{"compound": "La2Pt3Si (lanthanum platinum silicide)", "space_group": "Pmm2", "method": "r2SCAN meta-GGA", "bulk elastic modulus [GPa]": 110}
{"compound": "zinc nitrate (Zn(NO3)2)", "space_group": "R3", "method": "r2SCAN+rVV10", "bulk elastic modulus [GPa]": 40}
{"compound": "RbGaS2 (rubidium gallium sulfide)", "space_group": "C2/c", "method": "r2SCAN+rVV10", "bulk elastic modulus [GPa]": 35}
{"compound": "SrPt2In5 intermetallic", "space_group": "Immm", "method": "r2SCAN meta-GGA", "bulk elastic modulus [GPa]": 73}